DFT results

DFT-HSE06 gives Sr2MnWO6 [P21/c, monoclinic] ((100) biaxial strain, ε∥ = +2.4%, ε⊥ = 0) (remark: not the ground state) a net magnetic moment μ of 0.5 μB/atom.
rev-vdW-DF2 gives Fe6SiC2F6 [P-31m, trigonal] a net magnetic moment μ of 0.8 μB/atom.